Simulation summary

Formula	Space group	Theory	V/N [Å³/atom]
Ga₃Ti₂Zn	P2/m	r2SCAN	15.2
InN₄Sc₂Y	P2/m	HSE06	12.4